Calculated properties

Compound  Symmetry  Theory  Result
AcPdPtO6  P-31c  DFT (r2SCAN)  average Bader volume per Pd atom 10.8 Å³; average Bader volume per Pt atom 12.0 Å³; average Bader volume per Ac atom 22.5 Å³; average Bader volume per O atom 13.7 Å³
CaCrNpO6  P-31c  r2SCAN+U  average Bader volume per Ca atom 12.3 Å³; average Bader volume per Cr atom 7.7 Å³; average Bader volume per Np atom 13.3 Å³; average Bader volume per O atom 14.4 Å³
PdCuAu2  P4/mmm  DFT (r2SCAN)  average Bader volume per Pd atom 15.3 Å³; average Bader volume per Cu atom 10.7 Å³; average Bader volume per Au atom 17.7 Å³
HgCoBr4  P-42c  r2SCAN+U+rVV10  average Bader volume per Hg atom 25.9 Å³; average Bader volume per Co atom 14.0 Å³; average Bader volume per Br atom 36.5 Å³
Ba3SrBiO6  R-3  DFT (r2SCAN)  average Bader volume per Ba atom 24.8 Å³; average Bader volume per Sr atom 17.4 Å³; average Bader volume per Bi atom 14.6 Å³; average Bader volume per O atom 16.2 Å³
Pr2Zn3Ge6  Cmcm  DFT (r2SCAN)  average Bader volume per Pr atom 20.8 Å³; average Bader volume per Zn atom 15.3 Å³; average Bader volume per Ge atom 22.0 Å³
Sc3ZnIn  Cmcm  DFT (r2SCAN)  average Bader volume per Sc atom 15.1 Å³; average Bader volume per Zn atom 26.4 Å³; average Bader volume per In atom 33.8 Å³
ZrVNi  Imma  DFT (r2SCAN)  average Bader volume per Zr atom 15.1 Å³; average Bader volume per V atom 13.8 Å³; average Bader volume per Ni atom 16.9 Å³